Computed values

- MgPt2Si2 (space group C2/m, #12): HSE (remark: doubtful: it includes the strain energy of another functional's geometry) heat of formation -0.81 eV atom⁻¹
- Ag5Sn (space group R32): HSE heat of formation -0.01 eV atom⁻¹